Computed values

Within PBEsol, Ge1 O5 Sr1 Zr1 [C2/c] is found to have a ΔHf of -2.81 eV/atom.
Ce6 Gd1 Th1 [I4mm] was studied in r2SCAN, where its ΔHf equals 0.07 eV/atom.